First-principles data

We ran r²SCAN+rVV10 on an AbA BcB-stacked MoSe2 bilayer at 0° twist (out-of-plane pressure of 8 GPa, stacking labeled bottom to top, anions in uppercase) (remark: not checked against measurements) and found that its electron transfer from the bottom layer to the top layer is 4.82 ×10¹² cm⁻².